Task: estimate the ωB97X-D3(BJ) result for the gas-phase abstraction Ru(EtCp)(dmpd) + F → Ru(cyclo[C(CH2CH2)CHCHCHCH])(dmpd) + HF (dmpd: 2,4-dimethylpentadienyl).
Answer: C-H distance (reacting bond in the first reactant) 1.10 Å, C-H Mayer bond order (reacting bond in the first reactant) 0.97, Hirshfeld charge on the Ru in the first reactant 0.34 e and Hirshfeld charge on the C at the reaction site in the first reactant -0.12 e

Q: What does ωB97X-D3(BJ) give for the transition state for gas-phase abstraction from Al(C₂H₅)₃ by atomic hydrogen to give Al(C₂H₄)(C₂H₅)₂ and H₂ (on the doublet potential energy surface)?
A: The C-H distance (breaking bond) is 1.30 Å, the C-H Mayer bond order (breaking bond) is 0.54, the H-H distance (forming bond) is 1.12 Å and the H-H Mayer bond order (forming bond) is 0.31.

Task: estimate the ωB97X-D3(BJ) result for the gas-phase abstraction Pt(MeCp)(CH3)3 + CF3 → Pt(cyclo[C(CH2)CHCHCHCH])(CH3)3 + CHF3.
Answer: C-H distance (reacting bond in the first reactant) 1.10 Å, C-H Mayer bond order (reacting bond in the first reactant) 0.95, Hirshfeld charge on the Pt in the first reactant 0.49 e and Hirshfeld charge on the C at the reaction site in the first reactant -0.11 e

Task: estimate the ωB97X-D3(BJ) result for the reactant complex of the gas-phase abstraction Co(acac)2 + NH2 → Co(CH3C(O)CHC(CH2)O)(acac) + NH3 (quintet; acac: acetylacetonate).
Answer: C-H distance (bond that the reaction breaks) 1.10 Å, C-H Mayer bond order (bond that the reaction breaks) 0.95, N-H distance (bond that the reaction forms) 4.44 Å and N-H Mayer bond order (bond that the reaction forms) 0.00

Task: estimate the ωB97X-D3(BJ) result for the gas-phase abstraction Cu(iPr-amd) + Cl → Cu(CH3CH(CH3)NC(CH2)NCH(CH3)CH3) + HCl (iPr-amd: N,N'-diisopropylacetamidinate).
Answer: C-H distance (reacting bond in the first reactant) 1.10 Å, C-H Mayer bond order (reacting bond in the first reactant) 0.94, Hirshfeld charge on the Cu in the first reactant 0.36 e and Hirshfeld charge on the C at the reaction site in the first reactant -0.11 e

Task: estimate the ωB97X-D3(BJ) result for the gas-phase abstraction Sc(MeCp)3 + CH3 → Sc(cyclo[C(CH2)CHCHCHCH])(MeCp)2 + CH4.
Answer: C-H distance (reacting bond in the first reactant) 1.10 Å, C-H Mayer bond order (reacting bond in the first reactant) 0.96, Hirshfeld charge on the Sc in the first reactant 0.42 e and Hirshfeld charge on the C at the reaction site in the first reactant -0.11 e

Task: estimate the ωB97X-D3(BJ) result for the transition state of the gas-phase abstraction MoH2(EtCp)2 + OH → MoH2(cyclo[C(CH2CH2)CHCHCHCH])(EtCp) + H2O (doublet path).
Answer: C-H distance (breaking bond) 1.20 Å, C-H Mayer bond order (breaking bond) 0.71, O-H distance (forming bond) 1.35 Å and O-H Mayer bond order (forming bond) 0.37